Simulation summary

We ran HSE06 on interstitial O near the interface of amorphous ZrO2 on amorphous SiO2 (0.8 Å into the amorphous ZrO2 from interface 1, bonded to 2 O at charge +2, bonded to 3 Zr at charge -2) (remark: one site in one model; the defect moves or rebonds away from this site; its depth differs with its charge) and found that its net spin moment (charge state -2) is 0.00 μB, its length of the O atom's shortest bond, to Zr (charge state -2) is 1.958 Å and its intrinsic atomic orbital (IAO) charge of the O atom (charge state -2) is -0.78 e.

When a C atom (bonded to 3 H and Si; one of 3 alike) of intact adsorbed SiMe3(NMe2) on clean GaN(10-10) (adsorbate coverage of 1.01 per nm²) is calculated with r²SCAN+rVV10 (remark: at best metastable, as a reacted form is lower), the shortest bond length C-H is 1.09 Å, the longest bond length C-H is 1.10 Å, the bond length C-Si is 1.85 Å and the height above the adsorbate-free surface's top heavy atom is 3.1 Å.

We ran optB88-vdW//rev-vdW-DF2 on N<sub>2</sub>O on CH<sub>2</sub>CHCH<sub>2</sub>/Rh(111) at a precoverage of 3.0 CH<sub>2</sub>CHCH<sub>2</sub>/nm² (slab cell with a surface area of 1.01 nm²) (remark: the same calculation in rev-vdW-DF2 missed its lab check on clean surfaces) and found that its adsorption energy (negative if bound) is -0.80 eV and its change in adsorption energy from the clean surface (positive if weaker) is -0.23 eV.

We ran r²SCAN+rVV10//rev-vdW-DF2 on CH<sub>3</sub>O adsorbed on Al/Ru-terminated RuAl(110) (slab cell with a surface area of 1.01 nm²) (remark: not checked against measurements; the surface itself rearranges; the slab's lower magnetic state isn't used) and found that its mean formation energy per adsorbate (9.9 per nm², against CH4(g), H2O(g) and H2(g)) is 0.54 eV, its mean formation energy per adsorbate (10.9 per nm², against CH4(g), H2O(g) and H2(g)) is 0.66 eV and its mean formation energy per adsorbate (11.8 per nm², against CH4(g), H2O(g) and H2(g)) is 0.78 eV.

We ran PBEsol ΔSCF on r²SCAN+rVV10 geometries on a C atom (bonded to 3 H and N; C-N 1.44 Å; one of 6 alike) of intact adsorbed Zr(NMe2)4 on Si(100)-(2×1), with one F on each dimer atom (coverage 0.85 per nm²) (remark: not checked against measurements; at best metastable, as a reacted form is lower) and found that its core-level C 1s binding-energy shift (relative to C bonded to 3 H and N in gaseous Zr(NMe2)4, a mean over 8 such atoms) is 0.62 eV.

We ran r²SCAN+rVV10 on the reaction La-O + NH3 → La-NH2 + H-O of one molecule with one La-O bond in amorphous-phase La<sub>2</sub>Hf<sub>2</sub>O<sub>7</sub> (one bond, 2.41 Å, low-TS and low-product site, attacked La: 6 O, leaving O: 1 Hf, 2 La, at 86° and 117° to the bond) (remark: barely checked against measurements; a learned potential made the glass; other bonds change too; probably about 0.2 eV too low, to judge by coupled cluster on molecules; the search is unsure in glasses with a metal; the energy may include a settling of the glass) and found that its transition-state energy (relative to the free gas and the empty glass) is 0.03 eV.

When an O vacancy with added NH near the interface of amorphous SiO2 on amorphous InGaZnO4 (2.2 Å into the amorphous InGaZnO4 from interface 1) is calculated with HSE06 (remark: one site in one model; a lower structure may be missing; the passivant doesn't stay bonded at the defect; a nearby site is lower; a lower state of another sort isn't counted; includes a wider rearrangement of the stack; an unsure charge correction; not checked against measurements), the binding energy (positive if bound) relative to a free NH radical (Fermi level at the VBM of amorphous InGaZnO4) is 9.09 eV and the binding energy (positive if bound) relative to a free NH radical (Fermi level at mid-gap of amorphous InGaZnO4) is 3.84 eV.

We ran optB88-vdW//rev-vdW-DF2 on Ta(CH<sub>3</sub>)<sub>2</sub>(NH<sub>2</sub>)Cl<sub>2</sub>* dissociation to Ta(CH<sub>3</sub>)<sub>2</sub>(NH)Cl<sub>2</sub>* + H* over ε-TaN(10-11) with N termination (remark: this method puts whole depositions too far uphill; a bond is so stretched that an adsorbate may be little more than its pieces) and found that its reaction energy (each species adsorbed separately) is -0.93 eV.

We ran r²SCAN+rVV10 on silicon dangling bond backed by one germanium, one oxygen and one silicon atom near the interface of HfO<sub>2</sub>/SiO<sub>2</sub> on Si<sub>0.5</sub>Ge<sub>0.5</sub>(001) strained to the silicon lattice (0.7 Å into the Si0.5Ge0.5 from interface 1, the upper (001) face of Si0.5Ge0.5 against SiO2, total charge 0, reaction: among the atoms of Si• + H2S, a step that breaks Ge-Si, Hf-S and S-H and forms Si-H and Si-S) (remark: one path at one site in one model; a more direct path may be much lower; not checked against measurements) and found that its energy of the transition state relative to the neutral dangling bond alone and H2S in the gas is 0.56 eV.

We ran r²SCAN+rVV10 on a shorted capacitor of wurtzite Al0.67Sc0.33N (0001) between W(110) electrodes (8 cation planes thick, ordered alloy with zigzag chains of the rarer cation, bcc W strained to fit the film, abrupt single-domain model, with 1/3 N added for each outermost cation at its top interface, polarized away from the top interface) (remark: not checked against measurements) and found that its out-of-plane zero-field polarization of the structure in the film's middle (counted from the layered hexagonal structure) is 107.7 μC/cm², its electric displacement field in the film's middle is 108.4 μC/cm², its out-of-plane strain in the film's middle (relative to the bulk at the same in-plane lattice) is 0.1 % and its mean out-of-plane polar cation-anion offset in the bulk is 0.50 Å.

We ran HSE06 ΔSCF on r²SCAN geometries on an O atom (neighbours Ga at 1.88 Å (which has 4 O), Zn at 1.94 Å (4 O), Zn at 2.00 Å (4 O), Zn at 2.01 Å (4 O)) in amorphous oxide of Ga and Zn in the atomic ratio 1:5 (pristine structure from quench run 7) (remark: not checked against measurements; a learned potential made the glass) and found that its core-level O 1s binding-energy shift (relative to its element's mean in the defect-free film) is 0.65 eV.

When the band of the O-H stretch of hydrogen-bonded OH bonded to two Hf (the higher in wavenumber of 2 such; one mode per cell) at the reacting site after the step O-H* + SiCl4 → O-SiCl3* + HCl on hydroxylated monoclinic HfO2(-111), with 2.3 terminal OH and 2.3 bridging OH per nm² (1.3 nm² cell) is calculated with r²SCAN+rVV10 (remark: such values missed their lab check in r2SCAN+rVV10; the product may have lower forms), the harmonic wavenumber is 3433 cm-1 and the harmonic wavenumber with D in place of H is 2501 cm-1.

When a complex of one oxygen vacancy and 2 hydrogen atoms near the interface of GeO<sub>2</sub> on Ge(001) (a-GeO<sub>2</sub> side of interface 1, d = 0.4 Å) is calculated with HISS (remark: one site in one model; shallow levels aren't counted), the stable charge with the Fermi level at the VBM of Ge is 2 e and the stable charge with the Fermi level at the CBM of Ge is 0.00 e.

When RuO2 (P42/mnm) (rutile-type structure, in tension along [100], other stresses relaxed) is calculated with r2SCAN (remark: run without spin, though a magnetic state lies lower at the highest stress; past the first instability in r2SCAN), the transverse strain (perpendicular to the load and to [010], at 17.5% tensile strain) is -1.5 %, the transverse strain (perpendicular to the load and to [010], at 20% tensile strain) is -1.8 %, the transverse strain (perpendicular to the load and to [010], at 22.5% tensile strain) is -2.0 %, the transverse strain (perpendicular to the load and to [010], at 25% tensile strain) is -2.1 %, the transverse strain (perpendicular to the load and to [010], at 27.5% tensile strain) is -2.2 % and the transverse strain (perpendicular to the load and to [010], at 30% tensile strain) is -2.2 %.

When the O atom (of those within 4 Å) whose 1s level changes most at interstitial H (charge -1) in amorphous In-Ga-Zn oxide (In:Ga:Zn = 2:1:2) is calculated with r2SCAN (remark: such values missed their lab check; a learned potential made the glass; some sites aren't minima in HSE06; some sites include a lasting rearrangement of the glass; most sites probably have a lower form), the size of the quadrupole coupling C_Q of ¹⁷O (mean over the 5 sites where it's bonded to 1 In, 1 Ga and 1 Zn) is 4.28 MHz and the size of the quadrupole coupling C_Q of ¹⁷O (mean over the 4 sites where it's bonded to 1 In and 3 Zn) is 3.08 MHz.

We ran r²SCAN+rVV10 on an M-phase (P21/c) ZrO<sub>2</sub> (-111) film with 6 layers of metal ions and vacuum on both sides (bare, doped with 2 N for O and 1 O vacancy per 44 Å² cell, dopants in the second cation layer) (remark: not checked against measurements; includes a move of the O vacancy to the surface) and found that its mean change on doping in the bond vectors of cation layer 1 (counted from the face near the dopants) is 0.82 Å, its mean change on doping in the bond vectors of cation layer 2 (counted from the face near the dopants) is 0.35 Å, its mean change on doping in the bond vectors of cation layer 3 (counted from the face near the dopants) is 0.15 Å, its mean change on doping in the bond vectors of cation layer 4 (counted from the face near the dopants) is 0.08 Å, its mean change on doping in the bond vectors of cation layer 5 (counted from the face near the dopants) is 0.04 Å and its mean change on doping in the bond vectors of cation layer 6 (counted from the face near the dopants) is 0.03 Å.